First-principles data

HSE06 predicts that a (11-20)-oriented surface of rhombohedral Be6NiZn [R-3m] (7.3 Å film) has a calculated energy gap of 0.0 eV.